Computed values

formula & space group & method & remark & binding energy of the lowest singlet exciton on G0W0's levels [eV] \\
\hline
Zn5SeS4 & I-4m2 & the Wannier-Mott model (on r2SCAN's masses and permittivity) & by the Wannier-Mott model & 0.0527 \\